K₃Na₃Sb₂O₈ [P2] by PW91 (remark: doubtful: it includes the strain energy of another functional's geometry) → E_form -1.58 eV per atom
Cd3ZnS2Se2 [Pmm2] by PBE0 → computed VBM–CBM gap 2.55 eV
WSTe [P6₃mc] by PET-MAD-S 1.6+D3(BJ) (machine-learned potential) → cell volume per atom 21.2 Å^3/atom
(1 1 0)-oriented zinc blende SiGe surface, slab thickness 6.0 Å, H-passivated by PBE → centre-to-centre vertical distance between the film's highest and lowest atoms other than hydrogen 3.902 Å, shortest distance between non-H atoms 2.410 Å
Ti₂Ru₃RhAl₂ [I4̄m2], neutral missing Rh atom (VRh), 32-site supercell by PBE → N(E) within ~0.4 eV of EF 0.430 states/eV per atom
Hf3CN2 [Immm], (001) surface, 14.5 Å film by PBEsol → E_surf 2.79 J/m2
B₁₂AsP [R3m], neutral As-on-P antisite (AsP), 56-atom simulation cell, with respect to the elemental phases by LDA (remark: doubtful: it includes the strain energy of another functional's geometry) → defect formation enthalpy ΔHf 0.78 eV
Sb2Se3 [Pnma], sheet, 3 layers by HSE06@PBE → computed VBM–CBM gap 1.22 eV; vs measured: bulk Sb2Se3 (orthorhombic, Pnma): band gap = 1.2 eV (0 K, approximate)
BeAlB [F-43m], (110) surface, 3.5 Å film by PBEsol → mean nearest-neighbour distance 2.063 Å, film thickness (nucleus to nucleus) 1.862 Å, minimum atomic pair distance r_min 2.039 Å
AgPTe₃ [C2/m] by PBE+D3 (remark: doubtful: it relaxed to a cell whose proportions differ from the given one's by over 8%) → cell volume per atom 29.6 Å^3/atom
SrAgCuSi [R3m] by PET-MAD-S 1.6 (machine-learned potential) → bulk elastic modulus 58 GPa
BaS (barium sulfide) [P6₃/mmc], (112̄0)-oriented surface, t_film = 4.4 Å by WC (remark: doubtful: it includes the strain energy of another functional's geometry) → E_surf 0.55 J/m2
Hf₃ZrS₅Se₃ [Pm], neutral missing S atom (VS) (site 4 of 5), 24-site supercell by PBE+D3(BJ) (remark: doubtful: the moment doesn't fit the electron count, so bands are partly filled on this k-mesh) → net μ_spin per cell 1.541 μB, highest spin moment of any atom 0.190 μB
Y₃ScCu₄ [Im3̄m] by PBEsol → calculated density 6.116 g/cm3, mean nearest-neighbour distance 2.922 Å, a 6.748 Å, average distance from Y to its 8 nearest neighbors 2.922 Å, average distance from Sc to its 8 nearest neighbors 2.922 Å
WMo₂SnTe₈ [Pm], substitutional As impurity at the Te site (AsTe) (site 8 of 8), sublattice concentration 1/16 by vdW-DF-C09 → N(E) within ~0.4 eV of EF 0.473 states/eV per atom
CdCl₂ (cadmium chloride) [P4̄m2], freestanding sheet, layer number N = 1 by LDA → energy of cleavage 0.27 J/m2
ilmenite-type lithium niobate [R3̄] by PBE0@PBE → computed maximum gap around the Fermi energy 6.630 eV, computed E_gap (HOMO-LUMO) 6.630 eV; vs measured: LiNbO3 (R3c): band gap = 4.0 eV (approximate value)
RhCuAl₄ [I422], substitutional Au impurity at the Rh site (AuRh), sublattice concentration 1/4 by PBE → N(E) within ~0.4 eV of EF 0.407 states/eV per atom
(0 0 1)-oriented B31 nickel monosilicide surface, t_film = 11.0 Å by PBEsol → workfunction 4.47 eV; vs measured: NiSi (Pnma): work function = 4.82 eV
Al4PAsSb2 [P1], neutral Sb vacancy (site 2 of 2), 32-atom cell by WC (remark: doubtful) → net μ_spin per cell 0.210 μB, highest spin moment of any atom 0.052 μB
1T-hafnium disulfide [P3̄m1], freestanding sheet, 5-layer-thick film by PBE0@PBE → ionization potential (IP) 7.12 eV
α-Ta2C [P-3m1], P substituting for C, 1 in 9 by PBEsol → N(E) within ~0.4 eV of EF 0.319 states/eV per atom
SnSi9 [R3m], Al substituting for Sn, 1 in 4 by r²SCAN (remark: doubtful: the moment doesn't fit the electron count, so bands are partly filled on this k-mesh) → net μ_spin per cell 0.556 μB, highest spin moment of any atom 0.042 μB
(0 1 0)-oriented MgZn₃O₄ surface [Amm2], t_film = 7.8 Å by rigid-ion Morse (force field) → E_surf 2.92 J/m2